Formula, Symmetry, System, Theory, Remark, Substitutional energy [eV]
YBO2Se, "Cmc21, no. 36", "S on the O site (next to 2 B), on 1 of 12 sublattice sites", LDA, doubtful: it includes the strain energy of another functional's geometry, 4.3
Sr2BaS3, "Immm, no. 71", "Cl on the S site (site 1 of 2), on 1 of 15 sublattice sites", HSE06, -, 0.8
ZnCdMgSe3, "Imm2, no. 44", "Ga on the Zn site, on 1 of 5 sublattice sites", N12, doubtful: it includes the strain energy of another functional's geometry, 1.1
AlTa3C2 MAX phase, -, "Hf on the Ta site (3-fold site), on 1 of 24 sublattice sites", PET-OMAD-S (machine-learned potential), -, -0.4
In6Ag4Au5, "Cm, no. 8", "Zn on the In site (site 1 of 6), on 1 of 18 sublattice sites", PBEsol, -, 0.5
Al5In2As7, "Cm, no. 8", "Zn on the Al site (site 2 of 5), on 1 of 15 sublattice sites", r2SCAN, -, 1.3
NiBaO3, "P63mc, no. 186", "Rb on the Ba site, on 1 of 6 sublattice sites", PBEsol, -, 4.2
Hf7ZrN8, P-1, "S substituting for N (site 3 of 4), 1 in 16", MACE-MPA-0 (machine-learned potential), -, 2.4
ordered CdS0.5Se0.125Te0.375, "Pm, no. 6", "P on the S site (site 2 of 4), on 1 of 8 sublattice sites", HSE06, -, 2.3
AgIn5, I4/mcm, "Cd substituting for In (9-fold site), 1 in 20", SevenNet-l3i5 (machine-learned potential), -, 0.0
TlSe-type InGaTe2, I4/mcm, "Sb substituting for In, 1 in 8", PBEsol, doubtful: the cell's symmetry or starting geometry may have kept it from a lower structure, 1.3
In2RhLa, "Cmcm, no. 63", "Ru on the Rh site, on 1 of 8 sublattice sites", HSE06, -, 1.1
Pt2Te3, C2/m, "Bi substituting for Pt (next to 6 Te), 1 in 12", SevenNet-l3i5 (machine-learned potential), -, 1.5
wurtzite-stannite HgCu2SiSe4, -, "Sn on the Si site, on 1 of 4 sublattice sites", SCAN+rVV10, doubtful: it includes the strain energy of another functional's geometry, 0.5
ZnNiRhSc, "F-43m, no. 216", "Pd on the Ni site, on 1 of 8 sublattice sites", rev-vdW-DF2, doubtful: it includes the strain energy of another functional's geometry, -0.7
TiSr6O8, "Fm-3m, no. 225", "Sc on the Sr site, on 1 of 12 sublattice sites", r2SCAN, doubtful, 0.2
tetragonal InAgS2, -, "Zn on the In site, on 1 of 8 sublattice sites", PET-OMAD-S+D3(BJ) (machine-learned potential), -, 0.2
Sr2SnO4, P42/ncm, "Se substituting for O (site 1 of 3), 1 in 16", rev-vdW-DF2, doubtful: it includes the strain energy of another functional's geometry, 5.1
RuLa2N3, "Immm, no. 71", "C on the N site (next to 2 Ru), on 1 of 15 sublattice sites", PBEsol, -, 2.0
Mo7Ag, C2/m, "Au substituting for Ag, 1 in 4", r2SCAN, -, -0.8
Al2In4NP5, "Pm, no. 6", "Si on the P site (site 4 of 5), on 1 of 10 sublattice sites", r2SCAN+D3(BJ)-ATM, -, 2.1
Al3B3P4As2, Cm, "In substituting for B (next to 1 As and 3 P), 1 in 6", r2SCAN, -, -0.6
PtSn2S2Se4, "P3m1, no. 156", "P on the S site (next to 3 Pt), on 1 of 8 sublattice sites", LDA, doubtful: it includes the strain energy of another functional's geometry, 0.6
Zr2HfSe3Te3, "P3m1, no. 156", "S on the Te site (site 3 of 3), on 1 of 12 sublattice sites", PET-OMat-S (machine-learned potential), doubtful: it includes the strain energy of another functional's geometry, -1.0